First-principles data

We ran r2SCAN+rVV10 on an O atom (in H3O4Ru; bonded to H and Ru, and to Si of the surface; O-Ru 2.14 Å, O-surface Si 1.76 Å; one of 2 alike) of reacted RuO4 (split into ORu (on C and Si) and 3 × OH (with H from the slab, on Si)) on fully H-covered 4H-SiC(0001) (one adatom on each surface Si site) (coverage 1.02 per nm²) (remark: other products may be lower) and found that its bonded O–H distance is 0.98 Å and its height above the topmost non-hydrogen atom of the adsorbate-free surface is 1.7 Å.

We ran r2SCAN+rVV10 on an O atom (in C6H17N2OZr; bonded to H and Zr, and to Zn of the surface; accepting an H bond from O, donating an H bond to O) of the adsorbed product of the step O-Zr(NEtMe)3* + H2O → O-Zr(NEtMe)2(OH)* + HNEtMe (earlier: Zr(NEtMe)4 binds at O-H and loses NEtMe as HNEtMe) on a-InGaZnO₄ (6.9 OH/nm²) (coverage 0.86 per nm²) (remark: one small patch, and a learned potential made the glass; the surface is metastable, as it has a lower form; the product may have lower forms) and found that its bonded O–H distance is 1.00 Å, its bonded O–Zr distance is 2.14 Å, its r(O_ads–Zn_surf) is 1.97 Å, its r(H···A) as hydrogen-bond acceptor from O–H is 1.87 Å, its H-bond distance between its own H and the accepting O atom is 1.58 Å and its height above the topmost non-hydrogen atom of the adsorbate-free surface is -1.6 Å.

When a surface O atom (bonded to H and Hf, and to Hf of the adsorbate; 0.9 Å below the adsorbate-free surface's top heavy atom) beside the adsorbed product of the step O-HfCl3* + H2O → O-HfCl2(OH)* + HCl (earlier: HfCl4 binds at O-H and loses Cl as HCl) on a-HfO₂ (6.7 OH/nm²) (coverage 0.84 per nm²) is calculated with r2SCAN+rVV10 (remark: one small patch, and a learned potential made the glass; the product may have lower forms), the bonded O–H distance is 0.96 Å, the bonded O–Hf distance is 2.18 Å and the bond length between surface O and adsorbate Hf is 2.08 Å.

When an O atom (bonded to H and C, and to In of the surface) of intact adsorbed MeOH on bare, unpassivated (110) InP (coverage 0.68 per nm²) is calculated with r2SCAN+rVV10, the bonded O–H distance is 0.98 Å, the bonded O–C distance is 1.44 Å, the r(O_ads–In_surf) is 2.31 Å and the height above the topmost non-hydrogen atom of the adsorbate-free surface is 1.2 Å.

We ran r2SCAN+rVV10 on a surface O atom (bonded to H, O and Zr; donating an H bond to F; 0.2 Å above the adsorbate-free surface's top heavy atom) beside reacted F2 (split into 2 × F (on Zr)) on monoclinic ZrO₂(1̄11) hydroxylated to 4.5 bridged OH groups/nm² (coverage 0.75 per nm²) (remark: other products may be lower) and found that its bonded O–H distance is 1.01 Å, its d(O–O) is 1.46 Å, its bonded O–Zr distance is 2.28 Å and its H-bond distance between its own H and the accepting F atom is 1.56 Å.

We ran r2SCAN+rVV10 on a surface O atom (bonded to H and Si, and to B of the adsorbate; 0.3 Å below the adsorbate-free surface's top heavy atom) beside intact adsorbed BCl3 on dried non-crystalline SiO₂ with strained, surface-exposed Si and free OH at an areal density of 1.4 nm⁻² (coverage 0.69 per nm²) (remark: one small patch, and a learned potential made the glass; the surface is metastable, as it has a lower form; at best metastable, as a reacted form is lower) and found that its bonded O–H distance is 0.97 Å, its bonded O–Si distance is 1.70 Å and its bond length between surface O and adsorbate B is 1.63 Å.

When an O atom (in Cl2HHfO; bonded to H and Hf; accepting an H bond from O) of the adsorbed product of the step O-HfCl3* + H2O → O-HfCl2(OH)* + HCl (earlier: HfCl4 binds at O-H and loses Cl as HCl) on a-Ta₂O₅ (4.7 OH/nm²) (coverage 0.79 per nm²) is calculated with r2SCAN+rVV10 (remark: one small patch, and a learned potential made the glass; the surface is metastable, as it has a lower form; the product may have lower forms), the bonded O–H distance is 0.96 Å, the bonded O–Hf distance is 2.00 Å, the r(H···A) as hydrogen-bond acceptor from O–H is 1.54 Å and the height above the topmost non-hydrogen atom of the adsorbate-free surface is 0.0 Å.

When a surface O atom (bonded to H and 3 Al; 0.1 Å below the adsorbate-free surface's top heavy atom) beside reacted HI (split into I (on Al) and H (on O)) on clean α-Al₂O₃(0001) (coverage 0.73 per nm²) is calculated with r2SCAN+rVV10 (remark: other products may be lower), the bonded O–H distance is 0.97 Å, the shortest O-Al bond distance is 1.87 Å and the d_max(O–Al) is 2.09 Å.

When an O atom (bonded to H and C, and to Ru of the surface) of intact adsorbed MeOH on bare, unpassivated (110) RuAl (coverage 1.00 per nm²) is calculated with r2SCAN+rVV10, the bonded O–H distance is 0.96 Å, the bonded O–C distance is 1.44 Å, the r(O_ads–Ru_surf) is 2.26 Å and the height above the topmost non-hydrogen atom of the adsorbate-free surface is 2.4 Å.

We ran r2SCAN+rVV10 on a surface O atom (bonded to H and 5 Mg; donating 2 H bonds to O; 0.1 Å above the adsorbate-free surface's top heavy atom) beside reacted acetic acid (split into C2H3O2 (on Mg) and H (on O)) on bare, unpassivated (100) MgO (coverage 0.71 per nm²) (remark: other products may be lower) and found that its bonded O–H distance is 0.98 Å, its shortest O-Mg bond distance is 2.09 Å, its d_max(O–Mg) is 2.35 Å and its H···O length of the shortest donated hydrogen bond is 1.78 Å.

When an O atom (bonded to H and C) of gaseous butanol (BuOH) (isolated molecule) is calculated with r2SCAN+rVV10, the bonded O–H distance is 0.96 Å and the bonded O–C distance is 1.43 Å.

We ran r2SCAN+rVV10 on an O atom (in CH2O2; bonded to H and C) of reacted HCOOH (inserted into a surface Si-Si bond) on Si(100)-(2×1) slab with one OH at the same end of every dimer in a row and one H at the opposite end (coverage 0.85 per nm²) (remark: other products may be lower) and found that its bonded O–H distance is 0.97 Å, its bonded O–C distance is 1.41 Å and its height above the topmost non-hydrogen atom of the adsorbate-free surface is 0.2 Å.

When an O atom (in OH; bonded to H, and to 3 Mo of the surface) of reacted H2O (split into OH (on Mo) and H (on Mo)) on clean Mo(110) (coverage 0.89 per nm²) is calculated with r2SCAN+rVV10 (remark: other products may be lower), the bonded O–H distance is 0.96 Å, the distance from O to the nearest surface Mo atom is 2.12 Å, the longest O–Mo(surf) bond length is 2.23 Å and the height above the topmost non-hydrogen atom of the adsorbate-free surface is 1.4 Å.

When an O atom (bonded to H and C, and to Ir of the surface; donating an H bond to O) of intact adsorbed hexafluoroacetylacetone (enol) on clean Ir(111) (coverage 0.98 per nm²) is calculated with r2SCAN+rVV10, the bonded O–H distance is 1.00 Å, the bonded O–C distance is 1.40 Å, the r(O_ads–Ir_surf) is 2.43 Å, the H-bond distance between its own H and the accepting O atom is 1.66 Å and the height above the topmost non-hydrogen atom of the adsorbate-free surface is 2.3 Å.

When a surface O atom (bonded to H and Al; accepting an H bond from O, donating an H bond to Cl; 0.1 Å below the adsorbate-free surface's top heavy atom) beside reacted HfCl4 (split into Cl3Hf (on O) and Cl (with no bond to the surface)) on AlN(0001), with OH on three in four of the top Al atoms and H2O on the rest (coverage 1.00 per nm²) is calculated with r2SCAN+rVV10 (remark: the slab has an unscreened polarization field; the surface is metastable, as it has a lower form; other products may be lower), the bonded O–H distance is 0.97 Å, the bonded O–Al distance is 1.74 Å, the H-bond distance between its own H and the accepting Cl atom is 2.11 Å and the r(H···A) as hydrogen-bond acceptor from O–H is 1.44 Å.

When an O atom (bonded to H and O) of intact adsorbed H2O2 on pristine (001) facet of C54-type TiSi₂ (coverage 0.64 per nm²) is calculated with r2SCAN+rVV10 (remark: the thin slab distorts; the surface is metastable, as it has a lower form; at best metastable, as a reacted form is lower), the bonded O–H distance is 0.98 Å, the d(O–O) is 1.49 Å and the height above the topmost non-hydrogen atom of the adsorbate-free surface is 3.0 Å.